Computed values

Crystal & Symmetry & System & Theory & Remark & Result \\
\hline
Cd2HgTe3 & Pmn21 & (100) surface, 4.6 Å film & GAM & doubtful: it includes the strain energy of another functional's geometry & surface energy 0.1 J/m2 \\
Sc$_{4}$C$_{2}$F$_{3}$ & - & B on the C site in a sheet, 1 in 8 & r²SCAN+D3(BJ)-ATM & - & electronic density of states near the Fermi level (within about 0.4 eV) 0.260 states/eV per atom \\
monoclinic Ag$_{5}$Pd$_{2}$La$_{4}$ & P2/m, no. 10 & - & mBEEF & doubtful: it includes the strain energy of another functional's geometry & formation energy from the elements -0.5 eV atom⁻¹ \\
Nb2VO6 & P42/mnm & neutral Nb vacancy, 36-atom cell, from the pure elements & DFT-PBEsol & not the ground state & formation energy E$_{f}$ 3.5 eV \\
chalcopyrite AlAgTe$_{2}$ & - & Pb on the Ag site, 1 in 8 & DFT (LDA) & doubtful: it includes the strain energy of another functional's geometry & substitution energy 1.7 eV \\
orthorhombic HfSiC$_{2}$ & Pmc2$_{1}$, no. 26 & neutral Si-on-Hf antisite defect, 32-atom cell, from the pure elements & SevenNet-0 (machine-learned potential) & doubtful: it relaxed to a cell whose proportions differ from the given one's by over 8% & formation energy E$_{f}$ 0.7 eV \\
Bi2MoO6 & P42/mnm & V substituting for Mo, 1 in 4 & r²SCAN+rVV10 & - & substitution energy 0.3 eV \\
rhombohedral Al$_{2}$In$_{3}$N$_{5}$ & R$\bar{3}$m, no. 166 & neutral In-on-Al antisite defect, 70-atom cell, from the pure elements & PBEsol+D3(BJ) & doubtful: it includes the strain energy of another functional's geometry & formation energy E$_{f}$ 2.8 eV \\